DFT results

[SevenNet-l3i5 (machine-learned potential)] Cr12IrRh3 in Fm-3, No. 202: Hill shear modulus = 58.05 GPa, polycrystalline Young's modulus (Hill) = 161.8 GPa, Γ-point frequency of the computational cell's topmost phonon branch = 314.5 cm⁻¹, enthalpy of mixing ΔH_mix from the Pm-3n end members Cr3Ir and Cr3Rh = -2.180 meV atom⁻¹, VRH Poisson's ratio = 0.394, polycrystalline P-wave velocity = 5.952 km/s
[PET-MAD-S 1.6 (machine-learned potential)] Nb3W2Mo4 in P-3m1: Hill shear modulus = 79.45 GPa, polycrystalline Young's modulus (Hill) = 206.5 GPa, elastic stiffness constant C11 = 278.1 GPa, elastic stiffness constant C12 = 119.6 GPa, elastic stiffness constant C13 = 119.1 GPa, elastic stiffness constant C33 = 275.0 GPa
[DFT-PBEsol] Ba2HgSb2 in Cmc21, No. 36: Hill shear modulus = 16.74 GPa, polycrystalline Young's modulus (Hill) = 42.89 GPa, VRH Poisson's ratio = 0.281, polycrystalline P-wave velocity = 2.897 km/s, v_t (polycrystal) = 1.599 km/s, Θ_D (elastic) = 160.0 K
[MACE-MPA-0 (machine-learned potential)] Li2BaO2 in P-3m1, No. 164: Hill shear modulus = 28.74 GPa, polycrystalline Young's modulus (Hill) = 74.89 GPa, elastic stiffness constant C11 = 81.67 GPa, elastic stiffness constant C12 = 39.11 GPa, elastic stiffness constant C13 = 47.10 GPa, elastic stiffness constant C33 = 176.4 GPa